## gaseous SiH3(OCH2CF3), name: (2,2,2-trifluoroethoxy)silane
binary-encounter-Bethe (BEB) theory on G0W0 levels//ωB97X-D3(BJ) results
remark: not checked against measurements
electron-impact TICS at 100 eV: 12.6 Å²
electron-impact TICS at 200 eV: 10.9 Å²
electron-impact TICS at 500 eV: 6.86 Å²
electron-impact TICS at 1000 eV: 4.28 Å²

## gaseous c-C5F8, name: octafluorocyclopentene
binary-encounter-Bethe (BEB) theory on G0W0 levels//ωB97X-D3(BJ) results
remark: not checked against measurements
electron-impact TICS at 100 eV: 16.2 Å²
electron-impact TICS at 200 eV: 15.0 Å²
electron-impact TICS at 500 eV: 9.97 Å²
electron-impact TICS at 1000 eV: 6.37 Å²

## gaseous SnMe4, name: tetramethyltin
binary-encounter-Bethe (BEB) theory on G0W0 levels//ωB97X-D3(BJ) results
remark: not checked against measurements
electron-impact TICS at 100 eV: 16.6 Å²
electron-impact TICS at 200 eV: 12.7 Å²
electron-impact TICS at 500 eV: 7.23 Å²
electron-impact TICS at 1000 eV: 4.32 Å²

## gaseous HfMeCl3, name: trichloro(methyl)hafnium
binary-encounter-Bethe (BEB) theory on G0W0 levels//ωB97X-D3(BJ) results
remark: not checked against measurements
electron-impact TICS at 100 eV: 16.7 Å²
electron-impact TICS at 200 eV: 12.9 Å²
electron-impact TICS at 500 eV: 7.41 Å²
electron-impact TICS at 1000 eV: 4.45 Å²

## gaseous AlHMeCl, name: chlorohydrido(methyl)aluminium
binary-encounter-Bethe (BEB) theory on G0W0 levels//ωB97X-D3(BJ) results
remark: not checked against measurements
electron-impact TICS at 100 eV: 9.51 Å²
electron-impact TICS at 200 eV: 7.19 Å²
electron-impact TICS at 500 eV: 4.06 Å²
electron-impact TICS at 1000 eV: 2.42 Å²

## gaseous SnCl4(py), name: tetrachloro(pyridine)tin
binary-encounter-Bethe (BEB) theory on G0W0 levels//ωB97X-D3(BJ) results
remark: not checked against measurements
electron-impact TICS at 100 eV: 28.9 Å²
electron-impact TICS at 200 eV: 22.4 Å²
electron-impact TICS at 500 eV: 12.9 Å²
electron-impact TICS at 1000 eV: 7.75 Å²

## gaseous tBuCl, name: tert-butyl chloride
binary-encounter-Bethe (BEB) theory on G0W0 levels//ωB97X-D3(BJ) results
remark: not checked against measurements
electron-impact TICS at 100 eV: 14.5 Å²
electron-impact TICS at 200 eV: 11.4 Å²
electron-impact TICS at 500 eV: 6.57 Å²
electron-impact TICS at 1000 eV: 3.95 Å²

## gaseous WO2(OtBu)2, name: bis(tert-butoxo)dioxotungsten
binary-encounter-Bethe (BEB) theory on G0W0 levels//ωB97X-D3(BJ) results
remark: not checked against measurements
electron-impact TICS at 100 eV: 32.9 Å²
electron-impact TICS at 200 eV: 26.8 Å²
electron-impact TICS at 500 eV: 16.1 Å²
electron-impact TICS at 1000 eV: 9.85 Å²